HSE06 gives Mo_S point defect in suspended monolayer 2H-WS$_{2}$ a most stable charge with Fermi level in mid gap of 0.00 e, a highest stable charge of 1 e and a lowest stable charge of -1 e.